Computed values

Compound & System & Method & Remark & −E_form per atom of the adsorbed cluster, relative to isolated adatoms (positive = stable) [eV] & Dissociation energy for loss of one atom as an isolated adatom [eV] \\
\hline
cluster of 2 Sn atoms on Mo(110) precovered with 0.5 ML of O at threefold sites in a (2×1) pattern & lowest-lying isomer found, unreacted with the support & GGA-PBEsol & the same calculation in r2SCAN+rVV10 missed its lab check & 0.02 & 0.04 \\